1. La2FeSn (Pnma): MACE-MPA-0 (machine-learned potential) (remark: doubtful: it relaxed to a cell whose proportions differ from the given one's by over 8%) enthalpy of formation -0.4 eV per atom
2. Ga3AlPBi3 (Pmm2): LDA enthalpy of formation -0.1 eV per atom
3. MnNi7 (P-6m2): LDA enthalpy of formation 0.0 eV per atom
4. Sn2C7Si (Cm): r2SCAN enthalpy of formation 0.9 eV per atom
5. PbSrSc4O8 (P-31m): LAK enthalpy of formation -3.2 eV per atom
6. BaBiCuS3 (Cmcm): PBEsol enthalpy of formation -1.0 eV per atom
7. PbGe5Se8 (C2/m): r2SCAN+rVV10 enthalpy of formation -0.2 eV per atom
8. SnGeS2 (R-3m): HSE06 (remark: doubtful: it includes the strain energy of another functional's geometry) enthalpy of formation -0.2 eV per atom
9. HfAgGe2 (P4/nmm): LDA enthalpy of formation -0.4 eV per atom
10. UAuGa (P6_3/mmc): r2SCAN enthalpy of formation -0.5 eV per atom
11. TiGeSe4O12 (P-1): LAK (remark: doubtful: it includes the strain energy of another functional's geometry) enthalpy of formation -1.5 eV per atom
12. LaAu2AgGa2 (P-3m1): TM enthalpy of formation -0.5 eV per atom
13. LiS (F-43m): WC (remark: doubtful: it includes the strain energy of another functional's geometry) enthalpy of formation -0.3 eV per atom
14. TiFeSi (P6_3/mmc): RPA@r2SCAN (remark: doubtful: it includes the strain energy of another functional's geometry) enthalpy of formation -0.5 eV per atom
15. ZrSiC2 (P-4m2): HSE06 enthalpy of formation 0.0 eV per atom
16. Ca2LiGa3Al4 (P-4m2): HSE06 (remark: doubtful: it includes the strain energy of another functional's geometry) enthalpy of formation -0.3 eV per atom
17. SrMg2P2O8 (P-3): PBEsol enthalpy of formation -2.8 eV per atom
18. Zr3S2Se2Te2 (P-3m1), P-3m1 order with 17% unlike pairs: HSE06+D3(BJ) (remark: doubtful: it includes the strain energy of another functional's geometry) enthalpy of formation -1.5 eV per atom
19. Fe2Ni9Pb (P4/mmm): MACE-MPA-0 (machine-learned potential) enthalpy of formation 0.0 eV per atom
20. In5NAs3Sb (R3m): PBEsol enthalpy of formation 0.0 eV per atom
21. PtAgIr6 (P4/mmm): LDA (remark: doubtful: it includes the strain energy of another functional's geometry) enthalpy of formation 0.3 eV per atom
22. Ni3C (Pnma): vdW-DF-cx (remark: doubtful: it includes the strain energy of another functional's geometry) enthalpy of formation 0.0 eV per atom; vs observed: Ni3C (R-3c): formation enthalpy = 9 kcal/mol (298 K, approximate)
23. LaPt (P6_3/mmc): PBEsol enthalpy of formation -1.1 eV per atom; vs observed: LaPt (Cmcm): formation enthalpy = -199 kJ/mol (298 K, high temperature calorimetry)
24. Ti4Pd4AgAu3 (Imm2): PBEsol enthalpy of formation -0.6 eV per atom
25. TlAgMnSnI6 (R3): LDA enthalpy of formation -0.8 eV per atom
26. SrInSn4 (Immm): PBEsol enthalpy of formation -0.3 eV per atom
27. ZrNbPd12Sb2 (I4/mmm): PBEsol enthalpy of formation -0.5 eV per atom
28. Lu2Ge2O7 (P4_32_12): PBEsol enthalpy of formation -2.6 eV per atom
29. ZrTi2GeO8 (Cm): r2SCAN enthalpy of formation -3.0 eV per atom
30. Ti3Pt5 (P2/m): r2SCAN enthalpy of formation -0.9 eV per atom
31. FeSn2 (Fmmm): r2SCAN (remark: doubtful: it includes the strain energy of another functional's geometry) enthalpy of formation 0.1 eV per atom
32. Pt2Tl3 (P-3m1): r2SCAN+SOC enthalpy of formation 0.0 eV per atom